Simulation summary

Crystal & Space group & System & Functional & Result \\
\hline
monoclinic AsNi₂PS₂ & P2₁ & (001) biaxial strain, ε = +2% & DFT (r2SCAN) & density of states within about 0.4 eV of the Fermi level 0.502 states/eV per atom \\
orthorhombic Mg₂Se₃Sn & Immm & - & DFT (r2SCAN) & bulk modulus 60 GPa \\
InGaAlN3 & P3m1 & - & SevenNet-l3i5 (machine-learned potential) & volume 12.8 Å³ per atom \\
monoclinic GaNPSb & Pm & +1.5% strain applied along the [001] axis & DFT (PBEsol) & longest distance from N to its first shell of neighbours 2.305 Å; mean transverse strain -0.426 % \\
CrGeTe₃ & - & two-dimensional (2D) nanosheet, both in-plane lattice constants changed by -1.2% & DFT (PBE) & net magnetic moment 0.60 μB per atom \\
rhombohedral Mg₂O₅Zn₃ & R3m & - & rigid-ion Morse (force field) & elastic constant C44 29.93 GPa \\
rhombohedral Cu₃ScSe₃ & R-3 & (0001) biaxial strain, ε = +3% & vdW-DF-cx & computed smallest direct gap 1.181 eV \\
rhombohedral Ir₆Pt & R-3m & +0.5% strain applied along the [0001] axis & PET-OMat-S (machine-learned potential) & energy relative to the unstrained cell 0.536 meV/atom; uniaxial stress, positive in tension 2.390 GPa \\